formula; symmetry; case; functional; remark; result
wurtzite-phase AlN(0001) capacitor with SrO-terminated SrRuO₃(001) top and bottom electrodes shorted together; -; film thickness 8 cation planes, cubic perovskite SrRuO₃ electrodes strained to the film, sharp interfaces, single domain; spin-polarized r2SCAN+rVV10 on geometries relaxed without spin; "the same calculation in HSE06 missed its lab check; an electrode reconstructed; carriers spilled into the film in r2SCAN+rVV10, so barriers and fields reflect a pinned band edge, not the interface"; "conduction-band offset from the electrode Fermi level (P away from the interface) 5.12 eV; Φ_n (P pointing toward the interface) 0.04 eV; E_F − E_V at the interface that the polarisation points away from -0.39 eV; hole barrier height for polarization directed toward the interface 4.69 eV"
Sn₃Au₃K; Pmmn, #59; crystal structure from r²SCAN, cell edges a, b, c in order of increasing length; DFT-HSE06; -; "areal ballistic conductance for transport normal to the (001) plane 0.395 ×10¹⁵ S/m²; areal ballistic conductance for transport normal to the (100) plane 0.415 ×10¹⁵ S/m²; areal ballistic conductance for transport normal to the (010) plane 0.329 ×10¹⁵ S/m²; areal ballistic conductance for transport normal to the (110) plane 0.395 ×10¹⁵ S/m²; areal ballistic conductance for transport normal to the (101) plane 0.404 ×10¹⁵ S/m²; areal ballistic conductance for transport normal to the (011) plane 0.344 ×10¹⁵ S/m²"
amorphous Si₃N₄ with 4.3 NH₂ and 4.3 NH per 100 Å² of surface; -; "reaction N-H* + HfCl4 → N-HfCl3* + HCl at a full inhibitor layer of CF3COOH (bound by CF3COOH + NH2* → C2O2F3* + NH3; 3.4 per nm²), simulation cell cross-section 1.16 nm²"; HSE06-D3(BJ)//r2SCAN+rVV10; "not checked against measurements; from a constrained structure, not a true saddle; its edge-sharing tetrahedra may be unusually reactive; one patch of a glass that a learned potential made; the slab has a lower form"; "transition-state level, with the zero of energy at the separated reactants 0.40 eV; surface reaction barrier starting from the adsorbed state 1.43 eV; transition-state destabilization by the inhibitor (positive if raised), inhibited minus uninhibited surface at their respective best sites 1.90 eV"
elementary step HCO* + * → CH* + O* on Rh(111); -; -; RPBE//rev-vdW-DF2; not checked against measurements; reaction energy for separately adsorbed reactants and products -0.28 eV
amorphous InGaZnO₄ with a low mass density of 5.53 g cm⁻³; -; 96 O atoms, defect-free, melt-quenched sample 4; DFT-r2SCAN; "not checked against measurements; a learned potential made the glass"; "rms deviation of per-atom initial-state O 1s shifts from their mean 0.39 eV; minimum minus mean O 1s binding energy in the initial-state approximation -0.84 eV; highest initial-state O 1s binding energy minus the mean for the same atoms 0.95 eV"
In-Ga-Zn oxide (amorphous, 2:2:1 metal atomic ratio); -; O atom (bonded to 2 In, 1 Ga and 1 Zn at 1.91 to 2.37 Å), defect-free, melt-quenched sample 2; HSE06 on r2SCAN geometries; "such values missed their lab check; a learned potential made the glass"; C_Q(¹⁷O) 2.72 MHz
gas-phase reaction Ti(C5Me5)(OMe)3 + NH3 → Ti(C5Me5)(NH2)(OMe)2 + MeOH; -; -; ωB97M(2)//PBE0-D3(BJ); not checked against measurements; ΔH(298 K) of reaction 63.8 kJ/mol
aqueous-phase hydrolysis of the Ga-P linkage by water in the Ga(OH)₂(H₂O)-PH₂ cluster representing GaP; -; 1 further explicit water, in pure water, hydrolysis; PBE0-D3(BJ)/SMD//B3LYP-D4; "this method missed its lab check; includes the metal's uptake of water; the metal may hold too few waters"; "free energy of the pre-reaction complex with respect to the isolated reactants at 25 °C -5.3 kJ/mol; Gibbs energy of the first transition state relative to the separated reactants (3 H transfers, 25 °C) 54.8 kJ/mol; ΔG(separated reactants → intermediate) at 25 °C (bond intact, no new groups on the metal other than aqua ligands) 15.5 kJ/mol; Gibbs energy of the second transition state relative to the separated reactants (Ga-O forms and Ga-P breaks, 25 °C) 55.9 kJ/mol; ΔG(separated reactants → product complex) at 25 °C 6.9 kJ/mol"